CoAl5 (P4/mmm), at the lattice parameters of AgAl5 / r2SCAN / B_0 64 GPa
LaGeBi2 (P4/mmm) / PBEsol / B_0 63 GPa
Zn2PbAs3 (Cm) / MACE-MPA-0 (machine-learned potential) / B_0 53 GPa
CsLiInBi (R3m) / PBEsol / B_0 17 GPa
CrAg3Te4 (Imm2) / PET-OMat-S (machine-learned potential) / B_0 15 GPa
Si3CO8 (C2) / SevenNet-0+D3(BJ) (machine-learned potential) / B_0 54 GPa
Ba4CaO5 (I4/m), at the lattice parameters of Sr4CaO5 / r2SCAN / B_0 126 GPa
Nb2SSe3 (P3m1) / rev-vdW-DF2 / B_0 47 GPa
Sc2GeO2 (I4/mmm) / MACE-MPA-0 (machine-learned potential) / B_0 58 GPa
MnCoPd2 (C2/m) / PET-OMat-S (machine-learned potential) / B_0 139 GPa
Pb7Se3Te4 (R3m) / MACE-MPA-0 (machine-learned potential) / B_0 40 GPa
Ca2Ag2STeF2 (P4mm) / r2SCAN+rVV10 / B_0 69 GPa